Computed values

formula; space group; system; theory; remark; result; lab value
H_i near the SiO₂/Si₀.₇₅Ge₀.₂₅(001) interface, Si₀.₇₅Ge₀.₂₅ coherently strained to Si; -; 5.4 Å inside a-SiO₂ from interface 1, coordinated by 1 O (q = +1) or 1 Si (q = -1); TASK; "one site in one model; shallow levels aren't counted; its depth differs with its charge"; "charge state with minimum formation energy at the Si₀.₇₅Ge₀.₂₅ VBM 1 e; equilibrium charge state with E_F at the conduction band edge of Si₀.₇₅Ge₀.₂₅ -1 e"; -
the reaction Zn(N(CH3)2)(C2H5)* → Zn(N(CH3)2)* + C2H5* on Mo(110); -; -; r2SCAN+rVV10//rev-vdW-DF2; this method puts whole depositions too far uphill; surface reaction energy ΔE, each adsorbate in its own cell -0.78 eV; -
monoclinic HfO₂(-111) hydroxylated to 2.3 bridged and 2.3 terminal OH groups/nm²; -; "C atom (bonded to 3 H and Ga; C-Ga 1.99 Å; one of 2 alike) of intact adsorbed GaMe3, coverage 0.76 × 10¹⁴ cm⁻²"; HSE06 ΔSCF on r2SCAN+rVV10 geometries; not checked against measurements; C 1s XPS chemical shift vs. gas-phase Ga(CH3)3 (C bonded to 3 H and Ga) -1.23 eV; -
gaseous AlCl(NHMe)⁺; -; cation of: chloro(methylamido)aluminium; ωB97M-V//ωB97X-D3(BJ); -; lowest-energy spin multiplicity 1; -
InGaZnO₄ in the amorphous state; -; "Ga atom (neighbours O at 1.83, 1.83 and 1.88 Å; H at 1.55 Å; nearest metal Zn at 2.90 Å; 1.55 Å from the defect) at an O vacancy holding one H (charge -1; as H on metal; the missing O was bonded to 1 In, 1 Ga and 2 Zn; nearest metals Ga at 2.0 Å, In at 2.1 Å, Zn at 2.3 Å, Zn at 2.4 Å and In at 3.6 Å)"; r²SCAN; "such values missed their lab check; a learned potential made the glass; it may ionize in a larger cell; metals trap two of the electrons, and in HSE06 such forms are almost never as stable as charge +1"; "⁷¹Ga NMR quadrupolar coupling parameter C_Q -26.9 MHz; asymmetry parameter η of the electric field gradient tensor 0.08"; -
bare Ru(0001); -; "C atom (bonded to 3 H and Si; one of 3 alike) of intact adsorbed SiMe3F, coverage 0.99 per nm²"; PBEsol ΔSCF on r2SCAN+rVV10 geometries; "not checked against measurements; at best metastable, as a reacted form is lower"; core-level C 1s binding-energy shift (relative to C bonded to 3 H and Si in gaseous SiMe3F, after adding the adsorbate-free surface's work function) -1.03 eV; -
La-doped wurtzite Ga₀.₇₅Sc₀.₂₅N with La on 2.08% of cation sites; -; zero stress, single Ga₃₅Sc₁₂LaN₄₈ SQS, monodomain state; r²SCAN; not checked against measurements; "stiffness coefficient C11 287 GPa; stiffness coefficient C12 135 GPa; stiffness coefficient C13 115 GPa; stiffness coefficient C33 261 GPa; stiffness coefficient C44 77 GPa"; -
model native oxide of Mo: a-MoO₃, 4.1 OH nm⁻²; -; "reaction Hacac → acac* + H* (by O-H scission; Hacac = acetylacetone (enol)), supercell area of 1.46 nm²"; rev-vdW-DF2//r2SCAN+rVV10; "r2SCAN+rVV10 missed its lab check on barriers; a structure isn't fully relaxed; one patch of a glass that a learned potential made"; transition-state energy relative to the adsorbed state 0.44 eV; -
the gas-phase reaction SiH3(OSiMe3) → SiH2 + SiMe3(OH); -; -; transition-state theory on r2SCAN-D4//PBE0-D3(BJ); "not checked against measurements; the saddle lies below the separated products"; "log10 k∞ (s⁻¹) at 200 °C -22.1; log10 k∞ (s⁻¹) at 300 °C -15.9; log10 k∞ (s⁻¹) at 400 °C -11.4"; -
amorphous Si₃N₄ film surface with NH₂ and NH site densities of 4.3 and 4.3 nm⁻², respectively; -; "reaction [C2H3O2]* + Mo(NMe2)4 → NMe2* + [C2H3O2]Mo(NMe2)3 (Mo(NMe2)4 = tetrakis(dimethylamido)molybdenum) at a full inhibitor layer of acetic acid (bound by AcOH + NH2* → C2H3O2* + NH3; 4.3 per nm²), less one molecule per cell,, supercell area of 1.16 nm²"; r2SCAN+rVV10; "an unconfirmed saddle; one patch of a glass that a learned potential made; the slab has a lower form"; "length of the reacting Mo–O bond in the transition-state structure 3.62 Å; length of the reacting N–Si bond in the transition-state structure 2.76 Å; length of the reacting Mo–N bond in the transition-state structure 2.08 Å; length of the reacting O–Si bond in the transition-state structure 1.69 Å"; -
loss of NiPr₂ from GaH₂(NiPr₂) to give GaH₂ in the gas phase; -; -; r2SCAN-D4//ωB97X-D3(BJ); not checked against measurements; bond dissociation energy (BDE) at 0 K 3.15 eV; -
the reaction SiICH3* → CH3* + SiI* on Si-terminated tetragonal MoSi2(112); -; -; rev-vdW-DF2; "not checked against measurements; the surface itself rearranges"; surface reaction energy ΔE, each adsorbate in its own cell -0.16 eV; -
Y in place of Al at the 180° domain wall on (21-30) in wurtzite AlN; -; an IDB* with a kink every 2½ cells, whose step moves those kinks, at -2% biaxial strain across the polar axis, charge 0, one defect per 81 Å² of wall; r2SCAN+rVV10; -; "shortest yttrium bond at the most stable domain-wall position 2.14 Å; net atomic charge of Y from Bader analysis, most stable site at the DW 1.95 e; shortest Y bond length in the preferred domain 2.14 Å; Q_B(Y), lower-energy domain 1.95 e"; -
O dangling bond (backed by one Al) near the interface of amorphous Al₂O₃ on monolayer MoS₂; -; 0.3 Å into the amorphous Al2O3 from interface 2, Fermi level at the VBM of monolayer MoS2, against H2 molecules; r2SCAN+rVV10; "one site in one model; includes a wider rearrangement of the stack; the carrier is trapped on other atoms nearby; not converged with the cell's size; not checked against measurements"; defect formation energy with the hydrogen-passivated site as the starting structure, charge 0 2.53 eV; -
amorphous Ga-Zn-O with Ga:Zn = 1:2; -; "Zn atom (neighbours O at 1.91, 1.99, 1.99 and 2.03 Å; nearest metal Zn at 2.78 Å; 2.46 Å from the defect) at interstitial H (charge +1; as a hydroxyl; nearest metals Zn at 2.5 Å, Zn at 2.5 Å, Zn at 2.5 Å, Zn at 2.9 Å and Ga at 2.9 Å)"; r2SCAN ΔSCF; "not checked against measurements; a learned potential made the glass; without the cell's charged background, about 0.2 eV higher per unit of positive charge"; core-electron binding energy shift ΔCEBE of Zn 2p from the Zn mean in the defect-free film 0.79 eV; -
gaseous CoOBr; -; name: bromooxocobalt; ωB97M-V without VV10//ωB97X-D3(BJ); not checked against measurements; isotropic static electronic polarizability 8.34 Å³; -
Ga1 P1; -; Sn_Ga defect, 1×10²⁰ cm⁻³ of defects in the +1 charge state, neglecting phonon-carrier scattering; HSE06 (partly with r2SCAN force constants) + T-matrix and Boltzmann transport; the same calculation in r2SCAN missed its lab check on dopants that give free carriers; "average phonon-defect scattering rate at 0.5 THz due to the mass difference only 0.0045 ns⁻¹; average phonon-defect scattering rate at 1 THz due to the mass difference only 0.089 ns⁻¹; average phonon-defect scattering rate at 1.5 THz due to the mass difference only 0.69 ns⁻¹; average phonon-defect scattering rate at 2 THz due to the mass difference only 4.8 ns⁻¹; average phonon-defect scattering rate at 3 THz due to the mass difference only 33 ns⁻¹"; -
wz-AlN:Mg,V with 8.33% Mg and 4.17% V as percentages of all cation sites; -; zero pressure, one Al₄₂Mg₄V₂N₄₈ SQS; r2SCAN+rVV10; not checked against measurements; "unit-cell edge length a 3.129 Å; c-axis lattice constant 4.989 Å"; -
one N atom replacing one O atom in amorphous In-Ga-Zn oxide (In:Ga:Zn atomic ratio 3:1:2); -; E_F = E_CBM, chemical potentials from ½N₂ and ½O₂, O site with bonds of 1.85 Å to Ga, 2.02 and 2.05 Å to Zn and 2.11 Å to In before substitution; r²SCAN; "a learned potential made the glass; not checked against measurements, and a related check on crystals missed; one site in one model"; defect formation energy E^f[X^q] for q = -1 4.36 eV; -
ZrAl3; I4/mmm; (101) surface, outer planes as cut: Al/Zr/Al/Zr at depths of 0.0/0.5/1.0/1.4 Å, axes: 4.0 × 4.0 × 17.3 Å; r2SCAN+rVV10//rev-vdW-DF2; not checked against measurements; work function Φ 4.25 eV; ZrAl3 (phase not stated): work function 3.31 eV (1400 K, approximate)
gas-phase silylation Si(CH3)3(N(CH3)2) + Si2H6 → CH3N(CH3)Si(CH3)2SiH3 + SiH3CH3; -; -; ωB97M-V//ωB97X-D3(BJ); -; "Eckart tunnelling factor κ at 100 °C for the highest TS 1.1; Eckart tunnelling factor κ at 200 °C for the highest TS 1.1; Eckart tunnelling factor κ at 300 °C for the highest TS 1; Eckart tunnelling factor κ at 400 °C for the highest TS 1"; -
gas-phase dissociation Hf(NMe2)2(NEtMe) → Hf(NMe2)(NEtMe) + NMe2; -; -; r2SCAN-D4//ωB97X-D3(BJ); not checked against measurements; bond dissociation energy (BDE) at 0 K 4.05 eV; -
rutile TiO₂ codoped with 1 Mg_Ti and 2 Ta_Ti per 16 f.u.; -; lowest-energy arrangement identified, zero stress, space group Cm (No. 8), axes of the ideal rutile cell with a ≤ b; LDA; "not checked against measurements; the rutile cell can't hold a distortion that may lower it"; "unit-cell edge length a 4.580 Å; b 4.580 Å; c lattice parameter 2.942 Å; V/f.u. 30.85 Å³; maximum lattice angle deviation from 90° 0.1 degrees"; -
gaseous CoBr(CO); -; name: bromo(carbonyl)cobalt; binary-encounter-Bethe (BEB) theory on Hartree-Fock orbitals with an ωB97M-V threshold; "not checked against measurements; Hartree-Fock's electronic state may differ from DFT's"; "total electron ionization cross section at 10 eV 0.134 Å²; total electron ionization cross section at 12 eV 0.833 Å²; total electron ionization cross section at 15 eV 2.10 Å²; total electron ionization cross section at 20 eV 3.94 Å²; total electron ionization cross section at 30 eV 6.68 Å²; total electron ionization cross section at 50 eV 9.03 Å²"; -
gas-phase dissociative electron attachment e⁻ + Ru(Me-amd) → Ru⁻ + Me-amd; -; Me-amd: N,N'-dimethylacetamidinato; r2SCAN-D4//ωB97X-D3(BJ); "not checked against measurements; a ground state's spin is unsure; an atom's spin-orbit lowering may be too small"; thermochemical onset at 0 K 1.86 eV; -
SiICH₃* → CH₃* + SiI* on Si-terminated NbSi₂(10-12); -; -; RPBE//rev-vdW-DF2; the surface itself rearranges; activation barrier relative to the adsorbed reactant 1.11 eV; -
clean Co(0001); -; (dimethylamino)trimethylsilane adsorbed, A = 0.84 nm², P = 10 Pa; transition-state theory on rev-vdW-DF2//r2SCAN+rVV10; this method missed its lab check on desorption; log10 θ_mol,eq (fractional, non-reactive) at 250 °C -6.7; -
Al1 Rh1; Pm-3m; H at a vacancy trap on the Al sublattice, H coordination: 2 Rh + 1 Al, incl. E_f of the Al vacancy, μ_H from H₂(g), μ_Al from elemental Al; RPBE on rescaled r2SCAN geometries; not checked against measurements; "energy of solution ΔE_sol (ZPE not included) 2.37 eV; zero-point-corrected dissolution energy (zero-point term from r²SCAN) 2.40 eV"; -
an isolated pair of neutral K and La atoms; -; lowest electronic state found, relative to the separate atoms; scalar-relativistic PBE0; not checked against measurements; "pair potential V(r) at r = 2 Å 5.803 eV; pair potential V(r) at r = 2.2 Å 2.786 eV; pair potential V(r) at r = 2.4 Å 1.270 eV; pair potential V(r) at r = 2.6 Å 0.496 eV; pair potential V(r) at r = 2.8 Å 0.058 eV; pair potential V(r) at r = 3 Å -0.216 eV"; -
fragmentation of an isolated CH₂OH molecule into CH₂⁻ and OH upon electron attachment; -; parent molecule: hydroxymethyl radical; ωB97M-V//ωB97X-D3(BJ); not checked against measurements; thermochemical onset at 0 K 3.91 eV; -
process e⁻ + TaF(NH₂) → TaF + NH₂⁻ (dissociative attachment, gas phase); -; -; ωB97M-V//ωB97X-D3(BJ); "not checked against measurements; a ground state's spin is unsure"; thermochemical onset at 0 K 3.82 eV; -
aqueous-phase Si–N bond breaking by H₃PO₄ in silicon nitride modeled by the Si(OH)F₂-NHSiH₃ cluster; -; associative pathway, 3 additional explicit waters, etchant concentration 1 mol/L; ωB97M-V/SMD//B3LYP-D4; "this method missed its lab check; no saddle was found, so a constrained structure stands in for it"; E_elec(TS3, Si–N cleavage) − ΣE_elec(isolated reactants) -48.3 kJ mol⁻¹; -